compound; system; method; remark; energy change on reactive adsorption of the gas-phase molecule (negative if exothermic) [eV]
Si2Cl6 adsorbed on fluorinated bixbyite Y2O3(111), with 3.1 bridging F per nm²; coverage 0.52 per nm², reacted: split into Si2Cl5 (on O and Y) and Cl (on Y), 1 Si-Cl bond opened; RPBE-D3//r2SCAN+rVV10; "not checked against measurements; other products may be lower"; -3.44